Simulation summary

Formula  System  Functional  Remark  Axial ⁹¹Zr hyperfine coupling b (A∥ = a + 2b) [MHz]
m-zirconium oxide  vacancy–niobium defect pair (Vac_{O}–Nb_{Zr}), charge -2, spin 1/2, on the O site with 4 Zr at a mean 2.21 Å, about C1 symmetry, nucleus: Zr with 6 O at 2.08 to 2.26 Å, 3.2 Å from the atom with the most spin  HSE06  hardly checked against measurements for such a metal; the isotropic part lacks core polarization  1.70